Simulation summary

At the HSE06 on r2SCAN geometries level, an O atom (neighbours Ga at 1.89 Å (which has 5 O), Ga at 1.91 Å (3 O), Ga at 2.03 Å (5 O), Zn at 2.38 Å (5 O); 2.5 Å from the defect) at an O vacancy holding two H (charge +1; as H2; the missing O was bonded to 3 Ga; nearest metals Ga at 1.7 Å, Ga at 2.6 Å, Ga at 2.8 Å, Ga at 2.9 Å and Ga at 3.4 Å) in gallium zinc oxide (amorphous, 5 Ga per 1 Zn) (remark: a learned potential made the glass; this form is never the stable one in HSE06) shows a s-like net spin within the atom's PAW radius of 0.007 electrons and a p-orbital spin population in the atom's PAW sphere of 0.047 electrons.
At the LAK on r2SCAN geometries level, an In atom (neighbours O at 2.06, 2.17, 2.18, 2.27, 2.30 and 2.45 Å; nearest metal Zn at 2.99 Å; 5.89 Å from the defect) at an O vacancy (charge +1; the missing O was bonded to 2 In and 1 Ga; nearest metals In at 2.3 Å, In at 2.4 Å, Ga at 2.9 Å, In at 3.0 Å and Zn at 3.4 Å) in amorphous 2:3:1 indium-gallium-zinc oxide (remark: a learned potential made the glass; it may ionize in a larger cell; this form is never the stable one in HSE06) shows a s-like net spin within the atom's PAW radius of 0.004 electrons, a p-orbital spin population in the atom's PAW sphere of 0.000 electrons and a l = 2 spin population in the atom's PAW augmentation sphere of 0.000 electrons.
At the r2SCAN meta-GGA level, an O atom (neighbours In at 2.09 Å (which has 5 O), In at 2.20 Å (5 O), In at 2.23 Å (6 O), In at 2.30 Å (6 O); 2.4 Å from the defect) at an O vacancy (charge +1; the missing O was bonded to 2 In and 2 Ga; nearest metals Ga at 1.9 Å, In at 2.1 Å, Ga at 2.5 Å, In at 2.6 Å and Ga at 3.4 Å) in a-InGaZnO4 (low density, 5.53 g/cc) (remark: a learned potential made the glass; this form is never the stable one in HSE06) shows a s-like net spin within the atom's PAW radius of 0.007 electrons and a p-orbital spin population in the atom's PAW sphere of 0.041 electrons.
At the r2SCAN meta-GGA level, a Ga atom (neighbours O at 1.87, 1.88, 1.95 and 2.01 Å; H at 2.12 Å; nearest metal Ga at 2.63 Å; 1.9 Å from the defect) at an O vacancy holding one H (charge 0; as H on metal; the missing O was bonded to 3 Ga; nearest metals Ga at 1.7 Å, Ga at 1.9 Å, Ga at 2.1 Å, Ga at 2.8 Å and Ga at 3.1 Å) in Ga2O3 in the amorphous state (remark: a learned potential made the glass; this form is never the stable one in HSE06) shows a s-like net spin within the atom's PAW radius of 0.060 electrons, a p-orbital spin population in the atom's PAW sphere of 0.044 electrons and a l = 2 spin population in the atom's PAW augmentation sphere of 0.013 electrons.